DFT results

rutile titanium dioxide, Cr replacing Ti (Cr_{Ti}), charge 0, spin 1, about C2 symmetry, nucleus: Ti with 6 O at 1.90 to 2.01 Å, 2.93 Å from the atom with the most spin, mean of 2 alike by PBEsol on HSE06 geometries (remark: hardly checked against measurements for such a metal) => ⁴⁷Ti isotropic hyperfine coupling constant -3.43 MHz, axial component of the ⁴⁷Ti hyperfine tensor, (A∥ − a_iso)/2 -0.23 MHz